DFT results

When tetragonal VRuRhZn (P4/nmm) is calculated with r2SCAN, the bulk modulus B0 is 242 GPa.